Computed values

r²SCAN on r²SCAN+rVV10 geometries predicts that a surface Zr atom (bonded to 6 O, and to I of the adsorbate; 1.2 Å below the adsorbate-free surface's top heavy atom; one of 2 alike) beside intact adsorbed SiH2I2 on bare (-111) surface of monoclinic ZrO2 (at a coverage of 0.75/nm²) (remark: partly dissociated, with a bond stretched by over 18%; at best metastable, as a reacted form is lower) has a ground-state q_Bader(Zr) of 2.61 e, a Bader charge on Zr in the core-hole state, including the charge of the hole of 2.64 e and an initial-state ΔBE(Zr 3d5/2) range across like atoms (max − min) of 0.20 eV.